Simulation summary

a-InGaZnO<sub>4</sub> at a low density of 5.53 g/cm³, O atom (bonded to 1 In, 1 Ga and 1 Zn at 1.89 to 2.14 Å), no defects, quench #7 | LAK on r2SCAN geometries (remark: such values missed their lab check; a learned potential made the glass) | oxygen-17 quadrupolar coupling C_Q: 4.12 MHz